DFT results

Crystal; Case; Method; Remark; Result
reaction SiH3N(CH3)2* → N(CH3)2* + SiH3* on Si-terminated CoSi2(111) precovered with 4.0 (Cp) per nm²; 1.49 nm² cell; rev-vdW-DF2; "this method missed its lab check on clean surfaces' barriers; the layer has a lower arrangement that the search missed; the barrier may be too high, as the path starts above the reactants' lowest state; the barrier may be too low, as DFT didn't follow the whole path"; E_TS − E(gas-phase reactant) 1.98 eV
the reaction MoH2Cp2* → MoH2(cyclo[CCHCHCHCH])(Cp)* + H* on Mo(321) precovered with 1.8 (Cp) per nm²; 1.67 nm² cell; rev-vdW-DF2; "this method missed its lab check on clean surfaces' barriers; any barrier to entering the layer is left out"; E_TS − E(gas-phase reactant) -2.79 eV
SiH2I2* dissociation to SiHI2* + H* on the Ti5Si3(0001) surface exposing both Si and Ti; -; optB88-vdW//rev-vdW-DF2; "the same calculation in rev-vdW-DF2 missed its lab check; the program warned about an electronic state; the barrier may be too low, as DFT didn't follow the whole path; it probably has a faster way to split"; E_TS − E(gas-phase reactant) -2.67 eV
decomposition of SiH4* to SiH3* + H* over silicon-terminated Mo3Si(110) with preadsorbed oxygen (17.7 atoms/nm²); 1.35 nm² cell; r2SCAN+rVV10//rev-vdW-DF2; "the same calculation in rev-vdW-DF2 missed its lab check on clean surfaces' barriers; the layer has a lower arrangement that the search missed; the surface itself rearranges; the layer rearranges into a lower form than its reference; may include a further rebuilding of the surface; a reactant or product has no intact minimum"; "E_TS − E(gas-phase reactant) 1.60 eV; transition-state energy relative to that on the clean surface, both referenced to the gas phase 2.89 eV"
reaction Ru(CH2CHCH2)2(cod)* → Ru(CH2CHCH2)(CH2CHCH)(cod)* + H* on Ru(0001) precovered with 7.5 O per nm²; 1.59 nm² cell, cod: 1,5-cyclooctadiene; rev-vdW-DF2; "this method missed its lab check on clean surfaces' barriers; any barrier to entering the layer is left out"; E_TS − E(gas-phase reactant) -0.82 eV
the reaction SiHCl3* → SiCl3* + H* on Co/Si-terminated CoSi(100) precovered with 4.3 PF3 per nm²; 1.17 nm² cell; RPBE//rev-vdW-DF2; -; E_TS − E(gas-phase reactant) 1.53 eV
reaction Rh(acac)(cod)* → Rh(cyclo[CCH2CH2CHCHCH2CH2CH])(acac)* + H* on Rh(211) precovered with 5.6 CH3 per nm²; 1.78 nm² cell, acac: acetylacetonate, cod: 1,5-cyclooctadiene; RPBE//rev-vdW-DF2; -; E_TS − E(gas-phase reactant) 3.81 eV
SiCl3N(CH3)2_ad → N(CH3)2_ad + SiCl3_ad on NiSi(010) (Ni/Si-term., b < a < c); -; RPBE//rev-vdW-DF2; "a lower path, on which other bonds change too, may exist; only an estimate, as no saddle converged"; E_TS − E(gas-phase reactant) 1.16 eV
reaction AlH3(N(CH3)3)* → AlH2(N(CH3)3)* + H* on Al-terminated Al3Ti(110) precovered with 3.6 N(CH3)2 per nm²; 1.4 nm² cell; optB88-vdW//rev-vdW-DF2; "the same calculation in rev-vdW-DF2 missed its lab check on clean surfaces' barriers; the layer rearranges into a higher form than its reference, and a lower one may exist; any barrier to entering the layer is left out"; E_TS − E(gas-phase reactant) -0.14 eV
reaction Ni(CO)4* → Ni(CO)3* + CO* on Ni-terminated δ-Ni2Si(100) (axes b < a < c) precovered with 13.4 Si per nm²; 1.05 nm² cell; optB88-vdW//rev-vdW-DF2; the same calculation in rev-vdW-DF2 missed its lab check on clean surfaces' barriers; E_TS − E(gas-phase reactant) -0.72 eV
Cu(dmap)2(ads) → Cu(CH3N(CH3)CH2C(CH3)O)(dmap)(ads) + H(ads) on θ-CuAl2(001) with Al termination and 2.7 C2H5/nm² preadsorbed; 1.83 nm² cell, dmap: 1-dimethylamino-2-propoxide; RPBE//rev-vdW-DF2; further bonds break past the saddle; E_TS − E(gas-phase reactant) -0.14 eV
the reaction IrCp(CO)2* → Ir(cyclo[CCHCHCHCH])(CO)2* + H* on Ir(111) precovered with 1.9 (Cp) per nm²; 1.61 nm² cell; RPBE//rev-vdW-DF2; the layer has a lower arrangement that the search missed; "E_TS − E(gas-phase reactant) 0.28 eV; transition-state energy relative to that on the clean surface, both referenced to the gas phase 0.96 eV"